Compound, Symmetry, Case, Theory, Remark, Result
MgIrP, P-62m, "As substituting for P (next to 3 Ir and 6 Mg), 16.7% As", AM05, -, density of states within about 0.4 eV of the Fermi level 0.279 states/eV per atom
Ga5MoSc2, No. 107, -, N12, -, density of states within about 0.4 eV of the Fermi level 0.450 states/eV per atom
A15 IrTi3, No. 223, "gallium-for-titanium substitution, 1 in 24", LDA, -, density of states within about 0.4 eV of the Fermi level 1.282 states/eV per atom
Au7In2MnSb2, No. 139, "neutral antimony-on-indium antisite defect, 24-atom cell", TM, not the ground state, density of states within about 0.4 eV of the Fermi level 0.428 states/eV per atom; spin polarisation near the Fermi level -12.28 %; net spin moment of the cell 9.04 μB; largest spin moment on one atom 4.156 μB